TiTaGeC (P63mc), no spin | r²SCAN | calculated VBM–CBM gap: 0.00 eV
Ti5MoCu2 (P4mm) | r2SCAN+rVV10 | net spin moment: 0.00 μ_B/atom
Br2Cs3CuF3 (No. 10) | r²SCAN | maximum local magnetic moment: 0.69 Bohr magnetons | volume magnetization μ0M: 0.00 T | energy change from FM to the most stable non-FM ordering: -59 meV per magnetic atom
Cs2NaO6Os (No. 42) | r²SCAN | formation energy: -1.41 eV atom⁻¹
Cs2CrAs2 (Ibam) | r2SCAN+rVV10 | volume per atom: 35.3 Å³ per atom
Ba2O9Zr5 (No. 123) | r²SCAN | calculated VBM–CBM gap: 0.00 eV
Cl6HgRe (No. 146) | HSE06 | calculated VBM–CBM gap: 2.53 eV
AlGeLiO4 (No. 74) | HSE06 | calculated VBM–CBM gap: 5.94 eV
C3MgN6Na4 (No. 229) | HSE06 | calculated min. direct gap: 5.01 eV
F6GaTa (No. 2) | HSE06 | calculated VBM–CBM gap: 1.84 eV
Fe2Mo3N6 (No. 193) | r²SCAN | formation energy: -0.40 eV atom⁻¹
LiFe(CO3)2 (R-3) | r²SCAN | crystal density: 3.29 g/cm3 | cohesive energy of the solid: 5.52 eV atom⁻¹
Ag2BiLaTe4 (No. 10) | HSE06 | calculated VBM–CBM gap: 0.38 eV
AgAsO6Te (No. 149) | HSE06 | calculated VBM–CBM gap: 2.12 eV
Co2MnNPd (No. 123) | r²SCAN | net spin moment: 1.49 μ_B/atom
LiO4SnTl (No. 74) | HSE06 | calculated VBM–CBM gap: 2.63 eV
Cs2F7Nb3O5 (No. 15) | r2SCAN+rVV10 | volume per atom: 17.0 Å³ per atom
CrO4W (No. 12) | HSE06 | calculated min. direct gap: 2.02 eV
La3O12Ti4 (No. 38) | r²SCAN | crystal density: 5.64 g/cm3 | energy above the lowest-energy combination of other phases: 22 meV per atom | cohesive energy of the solid: 6.96 eV atom⁻¹ | density of states at the Fermi level: 0.27 per eV per atom
Pd3Pb2S2 (Pmmn) | r²SCAN | formation energy: -0.49 eV atom⁻¹
ordered CoSn0.5Ge0.5Te (No. 4) | GGA-PBE | calculated VBM–CBM gap: 0.05 eV
alpha-MnNaO2 | r2SCAN+U | crystal density: 4.23 g/cm3 | energy above the lowest-energy combination of other phases: -65 meV per atom [measured: MnNaO2 (β, Pmmn): density = 4.2 g/cm³]
K2OsO4 (I4/mmm) | GGA-PBE | formation energy: -1.36 eV atom⁻¹
CdHg2O6S (No. 2) | r²SCAN | net spin moment: 0.00 μ_B/atom